| Compound | Case | Method | Remark | Ga 2p3/2 CLS relative to the substrate component [eV] |
|---|---|---|---|---|
| amorphous InGaZnO4 with 6.9 OH per nm² | surface Ga atom (bonded to H and 3 O; 1.0 Å below the adsorbate-free surface's top heavy atom) beside reacted B2H6 (split into B2H5 (on O) and H (on Ga)), coverage 0.86 per nm² | HSE06 ΔSCF on r2SCAN+rVV10 geometries | its lab check passed, but had no case like this; one small patch, and a learned potential made the glass; the surface is metastable, as it has a lower form; other products may be lower | 0.22 |
| fluorinated β-Ga2O3(010), with 2.9 terminal F and 8.7 bridging F per nm² | surface Ga atom (bonded to 2 O and 3 F; 1.2 Å below the surface's top heavy atom; one of 4 alike) | HSE06 ΔSCF on r2SCAN+rVV10 geometries | its lab check passed, but had no case like this; the surface is metastable, as it has a lower form | 1.05 |